First-principles data

LiPdZrTe4 in P3m1 was studied in r2SCAN+rVV10, where its energy of formation equals -0.7 eV/atom. Within r2SCAN, TmAlO3 in P63/mmc is found to have an energy of formation of -3.6 eV/atom.